Computed values

Crystal & System & Theory & Remark & log10 θ$_{mol}$,eq (fractional, non-reactive) at 250 °C \\
\hline
amorphous SiO2 with 4.1 OH per nm² & methanethiol adsorbed, 1.45 nm² cell, gas at 10 Pa & transition-state theory on r²SCAN+rVV10 & not checked against measurements; one patch of a glass that a learned potential made; the slab has a lower form & -5.7 \\